DFT results

1. Ta$_{2}$Nb$_{2}$AsP$_{7}$ (P1): SCAN (remark: doubtful: it includes the strain energy of another functional's geometry) ΔE$_{mix}$ vs. Cm TaNbAs$_{4}$ and Cm TaNbP$_{4}$ 8.115 meV per atom